Q: What does DFT-r2SCAN give for LaRuSi [P4/nmm]?
A: The K_0 is 70 GPa.

Q: What does r²SCAN+rVV10 with HSE06 band edges give for InOBr/CdI2 bilayer?
A: The CBO (InOBr − CdI2) is -0.777 eV.

Q: What does r²SCAN+rVV10 give for SrSnO3(010) on BiOI(001)?
A: The work of separation is 0.379 J m⁻², the smallest cross-interface atomic separation is 3.28 angstrom and the interface dipole potential is 0.990 eV.

Task: estimate the DFT-r2SCAN result for TiSi on an In2AsP(001) substrate.
Answer: interfacial energy σ 0.552 J m⁻²

Task: estimate the r²SCAN+rVV10 result for I-43m Li3NbO4(100) on C2/m AlNbO4(001).
Answer: work of separation 0.951 J m⁻², smallest cross-interface atomic separation 1.91 angstrom and interface dipole potential -0.605 eV

Task: estimate the r²SCAN+rVV10 with HSE06 band edges result for a Bi(01-12) contact on PdS(001) (remark: this method failed a lab check: a barrier's change between two metals on one substrate).
Answer: n-type SBH -0.0365 eV and p-type SBH 0.918 eV

Q: What does r²SCAN+rVV10 give for Ba2NF(0001) on SrTe(100)?
A: The work of separation is 0.895 J m⁻², the smallest cross-interface atomic separation is 2.31 angstrom and the interface dipole potential is -0.0227 eV.

Task: estimate the r²SCAN+rVV10 with HSE06 band edges result for the RuO2(110)–ML MoS2 interface (remark: this method failed a lab check: a barrier's change between two contacts, against spectra).
Answer: n-type SBH 1.16 eV and p-type SBH 0.919 eV